With transition-state theory on optB88-vdW//r2SCAN+rVV10, we obtain for the reaction [C6H5N]H* + Hf(OtBu)4 → [C6H5N]Hf(OtBu)3* + tBuOH (Hf(OtBu)4 = tetrakis(tert-butoxo)hafnium) at a full inhibitor layer of aniline (bound by aniline + OH* → C6H6N* + H2O; 4.2 per nm²) on a-HfO2 with an OH site density of 6.7 sites/nm² (1.19 nm² cell, gas at 10 Pa) (remark: not checked against measurements; crowded by its periodic images; from a constrained structure, not a true saddle; one patch of a glass that a learned potential made; the products lie above the transition state; with estimated vibrations) a log10 of the rate constant of the reaction from the adsorbed state in s⁻¹ (250 °C) of -19.3.